First-principles data

At the r²SCAN level, TiTaNb5Ru7 (space group Amm2) shows a heat of formation of -0.36 eV/atom. According to LAK, AlAgTe2 (space group P-421m, tetragonal) (remark: doubtful: it includes the strain energy of another functional's geometry) has a heat of formation of -0.12 eV/atom. According to PET-OMat-S (machine-learned potential), RbFeTe2 (space group C2/c, monoclinic) has a heat of formation of -0.42 eV/atom. According to r²SCAN, NbPbC2 (space group P-3m1, trigonal) (remark: doubtful: it includes the strain energy of another functional's geometry) has a heat of formation of 0.63 eV/atom. At the PBE level, W3GaN (space group Pm-3m, cubic) shows a heat of formation of 0.13 eV/atom. According to LDA, Ge2SSe (space group Pmc21, orthorhombic) (remark: doubtful: it includes the strain energy of another functional's geometry) has a heat of formation of -0.28 eV/atom. According to LDA, BaPbHf2O6 (space group Amm2) (remark: doubtful: it includes the strain energy of another functional's geometry) has a heat of formation of -3.33 eV/atom. At the rSCAN level, SrFePt (space group Imma, orthorhombic) (remark: doubtful: it includes the strain energy of another functional's geometry) shows a heat of formation of -0.32 eV/atom. According to PBEsol, LiVF3 (space group P63/mmc, hexagonal) (remark: not the ground state) has a heat of formation of -2.51 eV/atom. At the PBE level, InAsO4 (indium orthoarsenate) (space group P3121, trigonal) (remark: doubtful: it includes the strain energy of another functional's geometry) shows a heat of formation of -1.27 eV/atom. Experimentally, InAsO4 (phase not stated) has a formation enthalpy of -233.8 kcal/mol, or -1.69 eV/atom (298 K). At the LDA level, ZrSnSe4 (space group P2/m, monoclinic) shows a heat of formation of -0.82 eV/atom. At the PBEsol level, WN (tungsten mononitride) (space group I4/mmm, tetragonal) (remark: doubtful: it includes the strain energy of another functional's geometry) shows a heat of formation of -0.20 eV/atom. When WN (δ, WC-type, P-6m2) is measured, the formation enthalpy is -24.5 kJ/mol, or -0.127 eV/atom (298 K). At the RPBE level, Mn2FeNi3 (space group Pmmm) (remark: doubtful: it includes the strain energy of another functional's geometry) shows a heat of formation of -0.03 eV/atom. At the r²SCAN level, AlSn (space group C2/m, monoclinic) (remark: doubtful: it includes the strain energy of another functional's geometry) shows a heat of formation of 0.23 eV/atom. According to r²SCAN, MnSn2 (manganese distannide) (space group I4/mcm, tetragonal) (remark: doubtful) has a heat of formation of 0.02 eV/atom. When MnSn2 (I4/mcm) is measured, the formation enthalpy is -27.4 kJ/mol (tetragonal, 298 K). At the PBE+D3(BJ) level, In2PN (space group P-4m2, tetragonal) shows a heat of formation of 0.06 eV/atom. At the PBE level, Ta2VN3 (space group P-6m2) shows a heat of formation of -1.12 eV/atom. According to optB88-vdW, Cd8SSe3Te4 (space group C2/m) has a heat of formation of -0.41 eV/atom. According to MACE-MPA-0+D3(BJ) (machine-learned potential), Al2TaNbO8 (space group Cm, monoclinic) has a heat of formation of -3.04 eV/atom. According to PET-OMat-S (machine-learned potential), Co9Mn5 (space group P3m1, trigonal) has a heat of formation of 0.03 eV/atom. According to PET-OMat-S (machine-learned potential), SnGe3 (space group P63mc, hexagonal) has a heat of formation of 0.04 eV/atom. According to PET-OMAD-S (machine-learned potential), SnHgZnTe3 (space group P3m1) has a heat of formation of -0.15 eV/atom. According to r²SCAN, CoNiPAs (space group Pmm2) has a heat of formation of -0.32 eV/atom. According to r2SCAN+D3(BJ), Sb2S3 (space group Pnma) (remark: doubtful: it includes the strain energy of another functional's geometry) has a heat of formation of -0.37 eV/atom. In the lab, Sb2S3 (Pnma) shows a formation enthalpy of -35.7 kcal/mol (291 K). At the r2SCAN+rVV10 level, Zn2TaNb3Ge4Sb2 (space group I4mm, tetragonal) (remark: doubtful: it includes the strain energy of another functional's geometry) shows a heat of formation of -0.09 eV/atom. According to PBE, MnO2 (manganese(IV) oxide) (space group I4/m, tetragonal) (spins ferromagnetic) has a heat of formation of -1.69 eV/atom. When MnO2 (β, P42/mnm) is measured, the formation enthalpy is -520 kJ/mol (298.15 K). According to rVV10, Sr2SiN2Cl2 (space group C2/m, monoclinic) (remark: doubtful: it includes the strain energy of another functional's geometry) has a heat of formation of -1.55 eV/atom. According to MACE-MPA-0 (machine-learned potential), Pt2Pd2GeSi3 (space group Pm) has a heat of formation of -0.57 eV/atom. According to r²SCAN, ScAlO3 (space group R3m) has a heat of formation of -3.58 eV/atom. At the MACE-MPA-0 (machine-learned potential) level, CaPbNb2O6 (space group P4mm, tetragonal) shows a heat of formation of -2.46 eV/atom. According to revPBE+D3(BJ), rhombohedral silver bismuth diselenide has a heat of formation of -0.28 eV/atom. When AgBiSe2 (P-3m1) is measured, the formation enthalpy is -94.1 kJ/mol, or -0.244 eV/atom (298 K, EMF). At the PBE level, W5Re12Fe12 (space group I-43m, cubic) shows a heat of formation of 0.11 eV/atom.